{"formula": "MnFe4Al3", "sg": "P4/mmm", "xc": "PBEsol+DMFT", "largest persistent d-electron local moment in the paramagnet [μ_B]": 1.740, "largest unscreened (instantaneous) d-shell local moment [μ_B]": 2.518, "quasiparticle mass renormalisation": 2.456}
{"formula": "As2 Ca2 Cl2 O1 Ti2", "sg": "I4/mmm", "case": "biaxial ε∥ = -1.5%, (001) plane", "xc": "PBEsol+DMFT", "largest persistent d-electron local moment in the paramagnet [μ_B]": 0.291, "largest unscreened (instantaneous) d-shell local moment [μ_B]": 1.490, "quasiparticle mass renormalisation": 1.394}
{"formula": "Fe1 Ir3", "sg": "Cmcm", "case": "biaxial ε∥ = +2%, (001) plane", "xc": "PBEsol+DMFT", "largest persistent d-electron local moment in the paramagnet [μ_B]": 1.194, "largest unscreened (instantaneous) d-shell local moment [μ_B]": 2.170, "quasiparticle mass renormalisation": 1.663}
{"formula": "K2LiCrH6", "sg": "P-3m1", "xc": "PBEsol+DMFT", "largest persistent d-electron local moment in the paramagnet [μ_B]": 3.283, "largest unscreened (instantaneous) d-shell local moment [μ_B]": 3.460}